* pristine Ru(0001), reaction [C4H11O3P]* + Ru(tmm)(CO)3 → [C4H11O3P]Ru(tmm)(CO)2* + CO (Ru(tmm)(CO)3 = tricarbonyl(trimethylenemethane)ruthenium) at a full inhibitor layer of butylphosphonic acid (bound by BuPO3H2 → PC4H10O3* + ½ H2; 5.7 per nm²), less one molecule per cell,, 1.57 nm² supercell, gas pressure 10 Pa: transition-state theory on r2SCAN+rVV10 (remark: not checked against measurements; from a constrained structure, not a true saddle; the reference layer relaxed to a lower form; with estimated vibrations) log10 of the prefactor of the reaction from the adsorbed state in s⁻¹ at 250 °C 12.5, log10 of the first-order rate constant for reaction of the adsorbed species, in s⁻¹, at 250 °C -28.2
* pristine Mo(110), reaction Mo(NtBu)2(NMe2)2 → Mo(NtBu)(NMe2)2* + NtBu* (Mo(NtBu)2(NMe2)2 = bis(tert-butylimido)bis(dimethylamido)molybdenum) at a full inhibitor layer of bis(dimethylamino)dimethylsilane (bound by SiMe2(NMe2)2 → SiC6H17N2* + ½ H2; 2.0 per nm²), 1.54 nm² supercell, gas pressure 10 Pa: transition-state theory on r2SCAN+rVV10 (remark: not checked against measurements; from a constrained structure, not a true saddle; its electronic state is in doubt; with estimated vibrations) log10 of the prefactor of the reaction from the adsorbed state in s⁻¹ at 250 °C 9.5, log10 of the first-order rate constant for reaction of the adsorbed species, in s⁻¹, at 250 °C -48.9
* amorphous HfO2 with 6.7 OH per nm², reaction O-H* + HfCp2Cl2 → O-Hf(C5H5)2Cl* + HCl (HfCp2Cl2 = dichlorobis(cyclopentadienyl)hafnium) at a full inhibitor layer of acetylacetone (enol) (bound by Hacac + OH* → C5H7O2* + H2O; 3.3 per nm²), less one molecule per cell,, 1.19 nm² cell, gas at 10 Pa: transition-state theory on r2SCAN+rVV10 (remark: not checked against measurements; a higher saddle may lie on the way; from a constrained structure, not a true saddle; one patch of a glass that a learned potential made; the true top may be higher; with estimated vibrations) log10 of the prefactor of the reaction from the adsorbed state in s⁻¹ at 250 °C 13.4, log10 of the first-order rate constant for reaction of the adsorbed species, in s⁻¹, at 250 °C -16.1
* amorphous SiO<sub>2</sub> surface with an OH density of 4.1 nm⁻², reaction [C5H9O2]* + HfCl4 → Cl* + [C5H9O2]HfCl3 at a full inhibitor layer of pivalic acid (bound by tBuCOOH + OH* → C5H9O2* + H2O; 2.8 per nm²), less one molecule per cell,, 1.45 nm² supercell, gas pressure 10 Pa: transition-state theory on r2SCAN+rVV10 (remark: not checked against measurements; one patch of a glass that a learned potential made; the slab has a lower form; with estimated vibrations) log10 of the prefactor of the reaction from the adsorbed state in s⁻¹ at 250 °C 13.1, log10 of the first-order rate constant for reaction of the adsorbed species, in s⁻¹, at 250 °C -1.7
* AlN(0001) with 0.75 ML NH<sub>2</sub> + 0.25 ML NH<sub>3</sub> on the surface Al atoms, reaction N-H* + Ru(chd)(CO)3 → N-Ru(CO)3(chd·H)* (with further changes of bonds; Ru(chd)(CO)3 = tricarbonyl(1,3-cyclohexadiene)ruthenium), 1.00 nm² supercell, gas pressure 10 Pa: transition-state theory on r2SCAN+rVV10 (remark: this method missed its lab check on sticking probabilities; the polar slab has an unscreened field; with estimated vibrations) log10 of the prefactor of the reaction from the adsorbed state in s⁻¹ at 250 °C 13.6, log10 of the first-order rate constant for reaction of the adsorbed species, in s⁻¹, at 250 °C -10.9
* pristine W(110), reaction HfCp(NMe2)3 → Hf(C5H5)(NMe2)2* + NMe2* (HfCp(NMe2)3 = (cyclopentadienyl)tris(dimethylamido)hafnium) at a full inhibitor layer of trimethoxy(propyl)silane (bound by Si(nPr)(OMe)3 → SiC5H13O2* + CH2O* + ½ H2; 2.0 per nm²), 1.48 nm² supercell, gas pressure 10 Pa: transition-state theory on r2SCAN+rVV10 (remark: not checked against measurements; from a constrained structure, not a true saddle; the inhibitors move aside, over an unknown barrier; with estimated vibrations) log10 of the prefactor of the reaction from the adsorbed state in s⁻¹ at 250 °C 8.2, log10 of the first-order rate constant for reaction of the adsorbed species, in s⁻¹, at 250 °C -30.4
* bare TiN(100), reaction [C2H6N]* + Ru(chd)(CO)3 → [C2H6N]Ru(chd)(CO)2* + CO (Ru(chd)(CO)3 = tricarbonyl(1,3-cyclohexadiene)ruthenium) at a full inhibitor layer of bis(dimethylamino)dimethylsilane (bound by SiMe2(NMe2)2 → SiC4H12N* + C2H6N*; 1.1 per nm²), less one molecule per cell,, 1.78 nm² cell, gas at 10 Pa: transition-state theory on r2SCAN+rVV10 (remark: not checked against measurements; from a constrained structure, not a true saddle; with estimated vibrations) log10 of the prefactor of the reaction from the adsorbed state in s⁻¹ at 250 °C 13.1, log10 of the first-order rate constant for reaction of the adsorbed species, in s⁻¹, at 250 °C -7.7
* NH<sub>2</sub>/NH-terminated amorphous Si<sub>3</sub>N<sub>4</sub> (4.3 NH<sub>2</sub>/nm², 4.3 NH/nm²), reaction Ru(chd)(CO)3 → RuC9H8O3(NH2)* (in which the surface's Si-N bond parts, with what it took from the surface in brackets; Ru(chd)(CO)3 = tricarbonyl(1,3-cyclohexadiene)ruthenium) at a full inhibitor layer of acetylacetone (enol) (bound by Hacac + NH2* → C5H7O2* + NH3; 3.4 per nm²), 1.16 nm² supercell, gas pressure 10 Pa: transition-state theory on r2SCAN+rVV10 (remark: not checked against measurements; from a constrained structure, not a true saddle; its edge-sharing tetrahedra may be unusually reactive; one patch of a glass that a learned potential made; the slab has a lower form; with estimated vibrations) log10 of the prefactor of the reaction from the adsorbed state in s⁻¹ at 250 °C 11.2, log10 of the first-order rate constant for reaction of the adsorbed species, in s⁻¹, at 250 °C -31.9
* amorphous Al<sub>2</sub>O<sub>3</sub> surface with an OH density of 7.2 nm⁻², reaction O-[C3H9Si]* + Mo(NMe2)4 → O-Mo(NMe2)3* + [C3H9Si]NMe2 (Mo(NMe2)4 = tetrakis(dimethylamido)molybdenum) at a full inhibitor layer of (dimethylamino)trimethylsilane (bound by SiMe3(NMe2) + H* → SiC3H9* + C2H7N; 2.7 per nm²), less one molecule per cell,, 1.11 nm² supercell, gas pressure 10 Pa: transition-state theory on r2SCAN+rVV10 (remark: not checked against measurements; an unconfirmed saddle; one patch of a glass that a learned potential made; the slab has a lower form; with estimated vibrations) log10 of the prefactor of the reaction from the adsorbed state in s⁻¹ at 250 °C 10.2, log10 of the first-order rate constant for reaction of the adsorbed species, in s⁻¹, at 250 °C -8.8
* pristine Pt(111), reaction Hf(MeCp)2Me2 → Hf(MeCp)2Me* + Me* (Hf(MeCp)2Me2 = dimethylbis(methylcyclopentadienyl)hafnium), 1.07 nm² supercell, gas pressure 10 Pa: transition-state theory on r2SCAN+rVV10 (remark: this method missed its lab check on sticking probabilities; a lower, reacted state exists; its electronic state is in doubt; with estimated vibrations) log10 of the prefactor of the reaction from the adsorbed state in s⁻¹ at 250 °C 13.4, log10 of the first-order rate constant for reaction of the adsorbed species, in s⁻¹, at 250 °C 11.1
* amorphous MoO3 with 4.1 OH per nm² (a model of molybdenum's native oxide), reaction [C2H3O2]* + Hf(NMe2)4 → NMe2* + [C2H3O2]Hf(NMe2)3* (Hf(NMe2)4 = tetrakis(dimethylamido)hafnium) at a full inhibitor layer of acetic acid (bound by AcOH + OH* → C2H3O2* + H2O; 4.1 per nm²), less one molecule per cell,, 1.46 nm² cell, gas at 10 Pa: transition-state theory on r2SCAN+rVV10 (remark: not checked against measurements; from a constrained structure, not a true saddle; its electronic state is in doubt; one patch of a glass that a learned potential made; the reference layer relaxed to a lower form; with estimated vibrations) log10 of the prefactor of the reaction from the adsorbed state in s⁻¹ at 250 °C 13.1, log10 of the first-order rate constant for reaction of the adsorbed species, in s⁻¹, at 250 °C 7.6
* amorphous TiO2 with 4.1 OH per nm², reaction SiMe3(NMe2) → SiMe3* + NMe2* (SiMe3(NMe2) = (dimethylamino)trimethylsilane), 1.46 nm² cell, gas at 10 Pa: transition-state theory on r2SCAN+rVV10 (remark: this method missed its lab check on sticking probabilities; one patch of a glass that a learned potential made; with estimated vibrations) log10 of the prefactor of the reaction from the adsorbed state in s⁻¹ at 250 °C 12.7, log10 of the first-order rate constant for reaction of the adsorbed species, in s⁻¹, at 250 °C 3.5
* pristine Cu(111), reaction Hf(NMe2)4 → C8H23HfN4* + H* (by C-H scission; Hf(NMe2)4 = tetrakis(dimethylamido)hafnium) at a full inhibitor layer of 2,2,6,6-tetramethyl-3,5-heptanedione (enol) (bound by Hthd → C11H19O2* + ½ H2; 1.3 per nm²), 1.48 nm² supercell, gas pressure 10 Pa: transition-state theory on r2SCAN+rVV10 (remark: not checked against measurements; the inhibitors move aside, over an unknown barrier; with estimated vibrations) log10 of the prefactor of the reaction from the adsorbed state in s⁻¹ at 250 °C 9.9, log10 of the first-order rate constant for reaction of the adsorbed species, in s⁻¹, at 250 °C -0.4
* hydroxylated ZrO<sub>2</sub>(-111) in the monoclinic phase, with 4.5 bridging OH/nm², reaction O-H* + Ru(EtCp)2 → O-Ru(EtCp)* + EtCpH (Ru(EtCp)2 = bis(ethylcyclopentadienyl)ruthenium) at a full inhibitor layer of butylphosphonic acid (bound by BuPO3H2 + OH* → PC4H10O3* + H2O; 4.5 per nm²), 1.33 nm² supercell, gas pressure 10 Pa: transition-state theory on r2SCAN+rVV10 (remark: not checked against measurements; from a constrained structure, not a true saddle; the reference layer relaxed to a lower form; with estimated vibrations) log10 of the prefactor of the reaction from the adsorbed state in s⁻¹ at 250 °C 12.5, log10 of the first-order rate constant for reaction of the adsorbed species, in s⁻¹, at 250 °C -82.9